{"compound": "amorphous indium gallium zinc oxide with an atomic ratio of In:Ga:Zn = 2:1:1", "system": "In atom (bonded to 5 O; to 6 O without the defect; 3.61 Å from the defect) at interstitial H (charge -1; as H on metal; nearest metals Ga at 1.8 Å, In at 2.0 Å, Zn at 2.5 Å, In at 3.1 Å and Ga at 3.2 Å)", "method": "LAK on r²SCAN geometries", "remark": "such values missed their lab check, which had only other elements; a learned potential made the glass; usually not the lowest form at this charge", "¹¹⁵In quadrupolar coupling constant C_Q [MHz]": 114}
{"compound": "gaseous CrO2Br", "system": "name: bromodioxochromium", "method": "ωB97M-V//ωB97X-D3(BJ)", "Cr(3d) character of the attached electron's orbital at the anion's equilibrium geometry [%]": 52, "O(2p) character of the attached electron's orbital at the anion's equilibrium geometry [%]": 30, "Br(4p) character of the attached electron's orbital at the anion's equilibrium geometry [%]": 12, "excess-electron orbital weight outside the occupied free-atom shells (relaxed anion) [%]": 5, "root-mean-square radius of the excess electron's orbital at the optimized anion geometry [angstrom]": 1.5}
{"compound": "tetragonal B2 C2 Y1", "space_group": "#127", "system": "structure optimized with r2SCAN", "method": "PBEsol + Boltzmann transport with a constant mean free path", "remark": "the same calculation in r2SCAN missed its lab check", "nH(295 K) from the magnitude of the mean Hall coefficient [×10²² cm⁻³]": 2.38, "carrier Hall mobility normalised to a mean free path of 1 nm at 295 K [cm² V⁻¹ s⁻¹]": 1.79}
{"compound": "amorphous gallium zinc oxide with an atomic Ga:Zn ratio of 1:1", "system": "Ga atom (with a share of the trapped electrons; neighbours O at 1.94, 2.01 and 2.02 Å; nearest metal Zn at 2.72 Å; 1.62 Å from the defect) at an O vacancy (charge 0; the missing O was bonded to 1 Ga and 3 Zn; nearest metals Ga at 1.6 Å, Zn at 1.8 Å, Zn at 2.5 Å, Zn at 2.7 Å and Ga at 3.6 Å)", "method": "r²SCAN ΔSCF", "remark": "not checked against measurements; a learned potential made the glass", "XPS chemical shift ΔEb of the Ga 2p level relative to its mean in the defect-free film [eV]": -0.66}
{"compound": "free pair of neutral silver and iodine atoms", "system": "collision: head-on, energy: CM frame, electronic state: lowest found", "method": "scalar-relativistic LDA", "remark": "not checked against measurements", "r_min at 1000 eV [angstrom]": 0.724, "r_min at 3000 eV [angstrom]": 0.523}
{"compound": "surface reaction cyclo[C(CH2CH3)(SiH3)CHCHCHCH](ads) → EtCp(ads) + SiH3(ads) on Si-terminated IrSi(011) (b < a < c setting)", "method": "harmonic transition-state theory on rev-vdW-DF2", "remark": "this method missed its lab check on barriers; a much lower path may exist; it probably has a faster way to split; further bonds break past the saddle", "log10 of the forward rate constant in s⁻¹ at 200 °C": -0.5, "log10 of the forward rate constant in s⁻¹ at 300 °C": 2.2, "log10 of the forward rate constant in s⁻¹ at 400 °C": 4.0, "common logarithm of the rate constant of the back reaction in s⁻¹ per site, at 300 °C and unit coverages": -8.0, "log10 of the probability of reaction per surface impingement from the gas at 300 °C": -1.9}
{"compound": "gaseous Ta(NH2)2", "system": "name: diamidotantalum", "method": "ωB97M-V//ωB97X-D3(BJ)", "remark": "a ground state's spin is unsure", "energy change of the cation on relaxation from the neutral geometry [eV]": -0.21}
{"compound": "the reaction CH2CH* → C2H2* + H* on Al-terminated γ-TiAl(110)", "method": "rev-vdW-DF2", "C–H distance in the transition state, breaking bond [angstrom]": 1.63, "magnitude of the imaginary vibrational wavenumber at the saddle point, slab kept rigid [cm^-1]": 836, "Bader charge on the adsorbate in the transition state (net) [e]": -2.61, "zero-point vibrational energy correction to the forward reaction barrier [eV]": -0.15}